amorphous In-Ga oxide (In:Ga = 1:1), Ga atom (bonded to 4 O at 1.83 to 1.89 Å), defect-free, quenched sample 4 | r²SCAN (remark: such values missed their lab check; a learned potential made the glass) | ⁷¹Ga C_Q -19.0 MHz | electric field gradient asymmetry parameter 0.59
lutetium and niobium co-doped tetragonal-phase Hf0.5Zr0.5O2 (P42/nmc), at 12.5% and 12.5% of cation sites, respectively, cell and ions relaxed to zero stress, single Hf12Zr12Lu4Nb4O64 SQS cell | r2SCAN+rVV10 | effective number of nearest neighbors of Lu 7.6 | average bond length lav of Lu 2.276 Å | effective number of nearest neighbors of Hf 6.8 | average bond length lav of Hf 2.144 Å | effective number of nearest neighbors of Zr 6.7 | average bond length lav of Zr 2.150 Å
Ru(0001) (clean surface), tricarbonyl(trimethylenemethane)ruthenium adsorbed on a full inhibitor layer of (dimethylamino)trimethylsilane (bound by SiMe3(NMe2) → SiC5H14N* + ½ H2; 1.9 per nm²), less one molecule per cell,, surface cell area 1.57 nm², p = 10 Pa | transition-state theory on optB88-vdW//r2SCAN+rVV10 (remark: not checked against measurements; with estimated vibrations) | log10 θ_mol,eq (fractional, non-reactive) at 250 °C 0.0
Cu (copper) in Fm-3m, no. 225, Ti-Cl pair (Ti on Cu's site and Cl on Cu's site), 108-site supercell, 4.00 Å apart, on lattice sites 3.57 Å apart, sharing no host neighbours | r²SCAN | relaxation volume difference ΔΩ_rel (pair minus sum of isolated defects) 0.8 Å^3 | maximum host-atom displacement 0.13 Å | Bader charge on Ti 1.38 e | nearest Ti–Cu separation 2.56 Å | off-center displacement of Ti 0.04 Å | Bader charge on Cl -0.60 e
2H-MoSe2 (P63/mmc) with Re on 2% of the Mo sites (3.2×10²⁰ cm⁻³), bulk layered crystal, periodic array of neutral dopants, at the undoped r2SCAN+rVV10 lattice, no spin-orbit coupling | LAK on r2SCAN+rVV10 geometries (remark: the same calculation in HSE06 missed its lab check) | computed dopant-induced band-gap change ΔEg between host-derived band edges -0.010 eV
diamond cubic Si in Fd-3m, Sn on Si's site next to interstitial Si, net spin 0 μB at charge +2 and 1 μB at charge +1 | r²SCAN (remark: one charge is never the lowest (negative U); such values missed their lab check) | Franck–Condon relaxation energy in charge state +2 after a vertical transition from charge state +1 0.28 eV | Huang–Rhys factor S for relaxation in charge state +2 from the geometry of charge state +1 14 | effective harmonic phonon energy of the q = +2 potential energy curve in the +2/+1 configuration coordinate diagram 20 meV | effective harmonic phonon energy of the q = +1 potential energy curve in the +2/+1 configuration coordinate diagram 17 meV
Rh(cod)Cp adsorbed on Rh(111), cod: 1,5-cyclooctadiene | detailed balance with unit sticking on rev-vdW-DF2 (remark: this method missed its lab check on binding energies) | log10 k_des(200 °C) in s⁻¹ 1.6 | log10 k_des(300 °C) in s⁻¹ 4.4 | log10 k_des(400 °C) in s⁻¹ 6.3
a-InGaZnO (In:Ga:Zn = 2:1:1), O atom (of those within 4 Å) whose 1s level changes most at an O vacancy holding one H (charge -1; with two electrons trapped on metals) | LAK ΔSCF on r2SCAN geometries (remark: not checked against measurements; a learned potential made the glass; without the cell's charged background, about 0.2 eV higher per unit of positive charge; most sites may ionize in a larger cell; some sites aren't minima in HSE06; some sites include a lasting rearrangement of the glass; most sites are probably less stable than at charge +1) | O 1s core-level shift (CLS) averaged over 17 sites and referenced to the mean O binding energy in the defect-free film -0.14 eV | XPS binding-energy shift of O 1s from the oxygen average in the defect-free film (lowest value among 17 sites) -1.01 eV | highest O 1s core-level shift among 17 sites, relative to the mean O 1s binding energy of the defect-free film 0.58 eV | mean O 1s binding-energy shift of the 4 sites coordinated by 2 In and 1 Ga, referenced to the mean for O in the defect-free film 0.12 eV | O 1s XPS binding-energy shift from the element's average in the defect-free film (mean over the 3 sites 3-fold coordinated by In) -0.79 eV
a-InGaZnO (In:Ga:Zn = 1:3:6), In atom (with a share of the trapped electrons; neighbours O at 2.09, 2.29, 2.37 and 2.52 Å; nearest metal Zn at 2.97 Å; 1.81 Å from the defect) at an O vacancy (charge 0; the missing O was bonded to 2 In, 1 Ga and 1 Zn; nearest metals Zn at 1.8 Å, In at 1.8 Å, Ga at 2.3 Å, In at 2.6 Å and Zn at 3.3 Å) | HSE06 ΔSCF on r2SCAN geometries (remark: not checked against measurements; a learned potential made the glass; it may ionize in a larger cell) | In 3d core-level shift (CLS) from the mean In binding energy in the pristine film -0.88 eV
an isolated pair of neutral C and Si atoms, lowest electronic state found, relative to the separate atoms | scalar-relativistic CCSD(T) (remark: not checked against measurements) | pair interaction energy at an interatomic distance of 0.3 Å 919.4 eV | pair interaction energy at an interatomic distance of 0.35 Å 640.4 eV | pair interaction energy at an interatomic distance of 0.4 Å 454.4 eV | pair interaction energy at an interatomic distance of 0.45 Å 328.7 eV | pair interaction energy at an interatomic distance of 0.5 Å 242.4 eV | pair interaction energy at an interatomic distance of 0.6 Å 139.8 eV
Si–N bond-breaking reaction between H3PO4 and Si(OH)F2-NHSiH3 (silicon nitride in the cluster approximation) under aqueous conditions, plus 3 explicit H2O, etchant conc. 1 M, proceeding associatively | r2SCAN-D4/SMD//B3LYP-D4 (remark: this method missed its lab check) | Gibbs free energy of the reactant complex relative to the separated reactants at 25 °C 12.1 kJ/mol | relative Gibbs energy of TS1 (Si-O formation, 25 °C, separated reactants taken as zero) 24.1 kJ/mol | Gibbs free energy at 25 °C of adduct intermediate Int1 referenced to the infinitely separated reactants 10.8 kJ/mol | ΔG of TS2 vs. separated reactants (H transfer, 25 °C) 19.7 kJ/mol | Gibbs free energy of the second intermediate (adduct) relative to the separated reactants at 25 °C -2.1 kJ/mol | product-complex free energy at 25 °C, referenced to the free reactants -37.0 kJ/mol
(Al, P) co-doped monoclinic HfO2 (P21/c) with 6.25% Al and 6.25% P on the cation sites, cell and ions relaxed to zero stress, single Hf28Al2P2O64 SQS cell | r2SCAN+rVV10 | mean BEC of Al 3.36 e | mean BEC of Hf 5.07 e | mean BEC of P 4.06 e | mean BEC of O -2.45 e
low-density non-crystalline InGaZnO4 (mass density 5.53 g/cm³), Ga atom (bonded to 4 O at 1.78 to 1.88 Å), pristine, quenched model 3 | r²SCAN (remark: such values missed their lab check; a learned potential made the glass; the sign means little, as η is near 1) | ⁷¹Ga C_Q 23.3 MHz | electric field gradient asymmetry parameter 0.90
MoOBr* on Mo(321) | detailed balance with unit sticking on optB88-vdW//rev-vdW-DF2 (remark: the same calculation in rev-vdW-DF2 missed its lab check on binding energies; some starts fell apart, so it may be short-lived) | log10 k_des(200 °C) in s⁻¹ -54.3 | log10 k_des(300 °C) in s⁻¹ -41.6 | log10 k_des(400 °C) in s⁻¹ -32.7
gas-phase dissociative ionization e⁻ + Mo(MeCp)(CO)2(NO) → Mo(MeCp)(CO)2⁺ + NO + 2 e⁻ | B2GP-PLYP-D3(BJ)//ωB97X-D3(BJ) (remark: not checked against measurements; a ground state's spin is unsure) | 0 K thermochemical threshold energy 10.94 eV
SiFI2* → SiI2* + F* on the Si-terminated tetragonal WSi2(112) surface | harmonic transition-state theory on r2SCAN+rVV10//rev-vdW-DF2 (remark: the same calculation in rev-vdW-DF2 missed its lab check on barriers; a pose with a barely broken bond is lower) | 300 °C reverse rate constant per site at unit coverages, log10(k/s⁻¹) -0.1
gas-phase dissociative ionization e⁻ + MoOCl(NEt2) → MoOCl⁺ + NEt2 + 2 e⁻ | r2SCAN-D4//ωB97X-D3(BJ) (remark: not checked against measurements; a ground state's spin is unsure) | 0 K thermochemical threshold energy 11.64 eV
hexagonal gallium nitride, nickel at an interstitial site, ground-state structure at each charge state q | r²SCAN (remark: not checked against measurements) | relaxation volume in charge state 0 13.3 Å^3 | biaxial strain coefficient of the formation energy, (001) plane, tensile strain positive, charge state q = 0 -258 meV/% | strain derivative of the defect formation energy for uniaxial stress along [100] (tensile strain positive), charge state 0, minimum over defect orientations -102 meV/% | maximum ∂E_form/∂ε over orientations, uniaxial tension along [100] with lateral relaxation, charge state 0 -58 meV/%
gaseous ZrH(NHMe)3, name: hydridotris(methylamido)zirconium | binary-encounter-Bethe (BEB) theory on Hartree-Fock orbitals with an ωB97M-V threshold (remark: not checked against measurements; Hartree-Fock's electronic state may differ from DFT's) | σ_ion (total, electron impact, 10 eV) 0.260 Å² | σ_ion (total, electron impact, 12 eV) 1.36 Å² | σ_ion (total, electron impact, 15 eV) 3.34 Å² | σ_ion (total, electron impact, 20 eV) 7.64 Å² | σ_ion (total, electron impact, 30 eV) 13.9 Å² | σ_ion (total, electron impact, 50 eV) 19.1 Å²
Σ27 (115)[1-10] symmetric tilt grain boundary in diamond-cubic C | RPA (remark: not checked against measurements; a coarse k-mesh; a lower structure may exist) | specific grain boundary energy 2.812 J m⁻²
SiH3(NMe2) adsorbed on amorphous HfO2 with 6.7 F per nm², undissociated, 0.84 molecules/nm² | r2SCAN+rVV10 (remark: not checked against measurements; one small patch, and a learned potential made the glass; the surface is metastable, as it has a lower form) | Ead (negative values indicate attraction to the surface) -1.35 eV
splitting of surface-bound MoO2NCl into surface-bound MoO2N and one chlorine adatom on the (001) face of beta-Mo2N terminated by molybdenum and nitrogen | rev-vdW-DF2 (remark: this method missed its lab check) | reaction barrier measured from the adsorbed reactant 0.13 eV
amorphous Al2O3 slab carrying 7.2 F atoms per nm² of surface, etch step *AlF2 + HF(g) → *AlF2-F + H (on 1 O) (HF splitting its H-F bond), starting site geometry: one Al bound to F (1.65 Å), F (1.72 Å), O (1.79 Å) and O (1.82 Å), cell area: 1.11 nm² | HSE06-D3(BJ)//r2SCAN+rVV10 (remark: one patch of a glass that a learned potential made; one site of one small amorphous model; the surface is metastable, as it has a lower form) | computed HOMO–LUMO gap of the thin slab before the step, including surface states 5.53 eV | E_HOMO − E_vac of the slab before reaction -9.28 eV | lowest unoccupied level of the slab relative to the vacuum level before reaction -3.74 eV | computed band gap of the thin slab at the transition state, including surface states 5.52 eV
the gas-phase dissociative electron attachment e⁻ + SnCl3(OiPr) → SnCl2(OiPr) + Cl⁻ | PBE0-D3(BJ)//ωB97X-D3(BJ) (remark: not checked against measurements) | 0 K thermochemical threshold energy 0.00 eV
free-standing (001) slab of polar orthorhombic (Pca21) Hf0.5Zr0.5O2 with 8 cation layers, c is the polar axis, cation planes alternate between Hf and Zr, top and bottom surfaces each have 2 O replaced by 2 × 2 F per cell (26 Å²), face names follow the as-cut polarization | one-shot HSE06 on r2SCAN+rVV10 orbitals and geometries (remark: not checked against measurements; the film left that phase as it relaxed, and what it became depends on the search; the k-mesh can miss a band edge) | ionization potential (IP) on the positive-polarization side 8.54 eV | IP (P⁻ surface) 8.54 eV | EA (positive polar face) 2.99 eV | EA (negative polar face) 3.00 eV | computed E_gap (counting any surface states) 5.55 eV
clean (110) surface of RuAl, surface Ru atom (bonded to 6 Al and 4 Ru, and to N and Sn of the adsorbate; 0.2 Å above the adsorbate-free surface's top heavy atom; one of 2 alike) beside intact adsorbed Sn(NMe2)4, surface concentration Γ = 1.00 nm⁻² | r2SCAN on r2SCAN+rVV10 geometries (remark: partly dissociated, with a bond stretched by over 18%; at best metastable, as a reacted form is lower) | Bader atomic charge q(Ru) in the electronic ground state -1.27 e | Bader atomic charge q(Ru) in the core-hole final state, hole charge counted -1.19 e
zinc-blende cadmium sulfide, molybdenum replacing cadmium, growth conditions chosen to minimise the dopant's formation energy, chemical potentials of 0 eV (Mo) and -0.12 eV (Cd) referenced to the elements | r2SCAN with HSE06 band edges (remark: not checked against measurements) | defect formation energy at the valence band maximum (q = +2) -0.76 eV | defect formation energy at the valence band maximum (q = +1) 0.69 eV | energy of defect formation with the Fermi level at the gap centre 1.35 eV
disordered RuO2 layer on Ru(0001), with 3.8 OH per nm² (a model of ruthenium's native oxide), MoOCl4 adsorbed, 1.57 nm² cell | RPBE//r2SCAN+rVV10 (remark: not checked against measurements; includes a rearrangement of the surface; its electronic state is in doubt; one patch of a glass that a learned potential made) | molecular E_ads, negative for exothermic adsorption 0.35 eV
gas-phase reaction CrO2(OiPr)2 → CrO2H(OiPr) + Me2CO | r2SCAN-D4//PBE0-D3(BJ) (remark: not checked against measurements) | ΔH‡ (298 K), one step 196.2 kJ/mol
reaction Se(SiH3)Cl(g) + e⁻ → SeCl(g) + SiH3⁻(g) | ωB97M-V//ωB97X-D3(BJ) (remark: not checked against measurements) | 0 K thermochemical threshold energy 1.55 eV
gas-phase dissociation HfMeF⁺ → HfMe⁺ + F | ωB97M-V//ωB97X-D3(BJ) (remark: not checked against measurements; spin-contaminated) | ΔE_diss(0 K) 6.18 eV
the aqueous conversion of [Ti(H2NSO3)(OH)3(H2O)2] (distorted octahedral, singlet, ligand bound by 1 amide N) to [Ti(H2NSO3)(OH)3(H2O)2] (octahedral, singlet, ligand bound by 1 sulfuryl O), ligand, in any protonation state: sulfamate | LC-ωPBE-D3(BJ)/SMD//B3LYP-D4 with no outer waters (remark: not checked against measurements) | change in standard Gibbs free energy at 25 °C -8.9 kJ/mol